Calculated properties

Within HSE06 hybrid DFT, TlCrF3 in P4/mbm is found to have a calculated least direct gap of 2.55 eV and a calculated band gap with spin-orbit coupling of 2.25 eV. Within HSE06 hybrid DFT, SrAg2MnCl6 in R-3 is found to have a calculated least direct gap of 4.56 eV.